DFT results

| crystal | space group | case | functional | median group velocity of heat-carrying phonons along the direction of highest thermal conductivity [km/s] | median relaxation time of heat-carrying phonons along the highest-κ direction [ps] |
|---|---|---|---|---|---|
| PrPS | Pnma | at 600 K | r2SCAN meta-GGA | 2.0 | 5.7 |